DFT results

unsupported (110) nanosheet comprising 6 cationic layers of t-HfO2 (P42/nmc), indexing cell 3.6 × 3.6 × 5.2 Å, surface cell 2×1, adsorbates: none, symmetry: constrained / r2SCAN+rVV10 (remark: not checked against measurements; keeps its phase only while its symmetry is held) / surface stress f along the 10.08 Å cell axis (f > 0 for tension) 4.39 N/m / surface stress perpendicular to the 10.08 Å cell edge (tensile positive) 6.74 N/m / absolute in-plane shear surface stress parallel to the 10.08 Å cell edge 0.02 N/m
wurtzite Al0.83Sc0.17N with 33.3% Ga on the cation sublattice, zero stress, one Al24Ga16Sc8N48 special quasirandom structure (SQS) / LDA / a lattice parameter 3.177 Å / c 5.051 Å
β-Ga2O3 (C2/m) with Ce on 2.5% of the Ga sites (9.5×10²⁰ cm⁻³), periodic array of neutral dopants, site beside 6 O, at the undoped r2SCAN lattice / r²SCAN (remark: not checked against measurements) / mean Δa/a0 (free cell) 0.580 % / lattice strain along a if the cell were freed 0.636 % / lattice strain along b if the cell were freed 0.733 % / lattice strain normal to a and b if the cell were freed 0.371 % / fractional lattice constant change divided by dopant number density 6.09 Å^3 / calculated shift in band-gap energy when only the dopants' lattice strain is included -0.138 eV
the aqueous cleavage of the Si-O bond of Si(OH)2F-OSiH3 (a cluster model of SiO2) by two HF, 3 further explicit waters, etchant at 1 mol/L, its parts already together, associative path / ωB97M-V/C-PCM//B3LYP-D4 (remark: this method missed its lab check) / free energy of the pre-reaction complex with respect to the isolated reactants at 25 °C 22.9 kJ/mol / Gibbs energy change at 25 °C on going from the separated reactants to transition state 1 (Si-F formation accompanied by 4 H transfers) 56.5 kJ/mol / Gibbs energy change from the separated reactants to the first intermediate (adduct) at 25 °C 20.2 kJ/mol / Gibbs energy ΔG at 25 °C of transition state 2 (2 hydrogen transfers) referenced to infinitely separated reactants 30.0 kJ/mol / ΔG of the second intermediate vs. separated reactants (adduct, 25 °C) 27.2 kJ/mol / ΔG‡ for Si-O cleavage with H transfer via TS3 measured from the separated reactants at 25 °C 52.6 kJ/mol
tetragonal P4mm PbTiO3(001) slab between two Ir-terminated IrAl(001) contacts held at the same potential, 16 cation planes thick, ending in TiO2 below and PbO above, CsCl-type IrAl strained to fit the film, abrupt single-domain model, at the top electrode / TASK on r2SCAN+rVV10 geometries (remark: the same calculation in r2SCAN+rVV10 missed its lab check; the electrode is strained by up to 8.3%; carriers spilled into the film in r2SCAN+rVV10, so barriers and fields reflect a pinned band edge, not the interface; includes any change in the interface's bonding) / switching-induced shift of the electron injection barrier (P away from minus toward the electrode) -0.05 eV
I-adsorbed NiAl(110) (θ = 13.0 I/nm², initially adsorbate-free surface), removal of one surface atom as Ni(g), cell area 0.92 nm² / rev-vdW-DF2//r2SCAN+rVV10 (remark: not checked against measurements; a rebuilt layer, which a real surface needn't reach; an upper bound) / energy cost of removal at the easiest site found, with any ligands abstracted from the surface 3.71 eV
a single W adatom at a B step (with a triangular microfacet) of Pt(111) / transition-state theory on RPBE with PBEsol's prefactor (remark: the same calculation in r2SCAN+rVV10 missed its lab check on barriers; the adatom is metastable, as it's lower once it enters or rearranges the surface) / per-path rate constant for adatom hopping on the terrace at 25 °C 2e+07 s⁻¹ / per-path rate constant for adatom hopping on the terrace at 100 °C 2.4e+08 s⁻¹ / per-path rate constant for adatom hopping on the terrace at 250 °C 3.9e+09 s⁻¹ / per-path rate constant for adatom hopping on the terrace at 400 °C 1.8e+10 s⁻¹
amorphous InGaZnO4 of low density (4.75 g/cm³), O atom (bonded to 1 In, 1 Ga and 1 Zn; 3.20 Å from the defect) at interstitial H (charge +1; as a hydroxyl; nearest metals Ga at 2.5 Å, Ga at 2.5 Å, Zn at 2.6 Å, In at 2.9 Å and In at 3.2 Å) / r²SCAN (remark: such values missed their lab check; a learned potential made the glass; the structure isn't a minimum in HSE06) / ¹⁷O quadrupolar coupling constant C_Q 4.54 MHz / EFG tensor asymmetry 0.66
nitrogen incorporated in place of oxygen in an amorphous In-Ga-O network (In-to-Ga ratio of 1 to 2), on a threefold O site with Ga neighbors at 1.86, 1.87 and 2.06 Å in the pristine host, Fermi energy at the conduction band edge, with respect to ½N2 and ½O2 / r²SCAN (remark: a learned potential made the glass; not checked against measurements, and a related check on crystals missed; one site in one model) / charged-state formation energy (q = +1) 5.76 eV / charged-state formation energy (q = -1) 3.91 eV
perovskite SrTiO3 with 4 Sr replaced by Ba in a supercell of 8 formula units, one quasi-random cell, (001) film clamped to the lattice of SrMoO3, space group Cc / r2SCAN+rVV10 (remark: not checked against measurements; for one orientation of the dopants) / oxygen character of the valence-band-edge states 0.99 / normalised weight w_Ti at the conduction band edge 0.92 / normalised weight w_O at the conduction band edge 0.06
nitrogen substituting for oxygen in amorphous indium gallium zinc oxide (In:Ga:Zn = 2:3:1), where the removed O had bonds to Ga (1.86 Å), Zn (2.05 Å) and In (2.10 and 2.30 Å) / HISS (remark: a learned potential made the glass; not checked against measurements, and a related check on crystals missed; a single hole may be bound too weakly; one site in one model) / effective correlation energy U_eff -1.10 eV
the gas-phase reaction Al(iPr-amd)(C2H5)2 → Al(C2H5)2 + iPr-amd, iPr-amd: N,N'-diisopropylacetamidinate / ωB97M(2)//PBE0-D3(BJ) (remark: not checked against measurements) / ΔHr(T = 298 K) 519.2 kJ/mol